- Ga3 Pd5 [Pbam], r2SCAN-relaxed structure, c < a < b: HSE06 + Boltzmann transport with a constant mean free path (remark: not checked against measurements) [ρ(B) − ρ(0)]/ρ(0) (orbital, B ⊥ J, mean of three axes, Bλ = 100 T nm) 2.2 %, [ρ(B) − ρ(0)]/ρ(0) (orbital, B ⊥ J, mean of three axes, Bλ = 1000 T nm) 48 %, longitudinal orbital MR (three-axis average, field × mean free path = 100 T nm) 1.4 %, longitudinal orbital MR (three-axis average, field × mean free path = 1000 T nm) 21 %
- gaseous Co(iPr-amd), name: (N,N'-diisopropylacetamidinato)cobalt: PBE0-D3(BJ)//ωB97X-D3(BJ) (remark: not checked against measurements) vertical ionization energy 5.92 eV, adiabatic ionization potential 5.70 eV, vertical electron affinity EA_v 0.39 eV